Within r2SCAN+rVV10, the strontium copper cobalt silicide Sr₂CuCoSi₂ (P-4m2, No. 115) is found to have a net magnetic moment of 0.21 μB per atom.
Within rVV10, ordered Sr₀.₅Ca₁.₅P (R-3m, No. 166) is found to have a formation energy of -0.88 eV per atom.
Within DFT-LDA, the vanadium hafnium molybdenum carbide VHf₂MoC₄ (Pmmm, No. 47) is found to have a density of states within about 0.2 eV of the Fermi level of 0.445 states/eV per atom.
Zn₃Al intermetallic (C2/m, No. 12) (+1% (010) biaxial strain) was studied in r2SCAN meta-GGA, where its lowest optical phonon at the zone centre (negative if imaginary) equals 80.85 cm⁻¹.
the lead copper zinc oxide Pb₂CuZnO₄ (P4/mmm, No. 123) was studied in vdW-DF-cx (remark: doubtful: it includes the strain energy of another functional's geometry), where its formation energy equals -1.04 eV per atom.
Nb₃Ni intermetallic (Pm-3n, No. 223) was studied in HISS, where its density of states within about 0.2 eV of the Fermi level equals 0.708 states/eV per atom, its shear modulus (Hill average) equals 93.23 GPa, its Young's modulus (Hill average) equals 242.9 GPa, its elastic constant C11 equals 401.0 GPa, its elastic constant C12 equals 107.0 GPa and its elastic constant C44 equals 68.14 GPa.
Ni₂AuCu₃ intermetallic (P4/mmm, No. 123) was studied in r2SCAN meta-GGA (remark: doubtful: the average over energy may be far from the value at the Fermi level itself, and can even change the other way), where its density of states within about 0.2 eV of the Fermi level equals 0.650 states/eV per atom.
Within HSE12s, the calcium zinc phosphide CaZnP (C2/m, No. 12) (ε_[010] = +3%, uniaxial) is found to have a calculated band gap of 1.02 eV.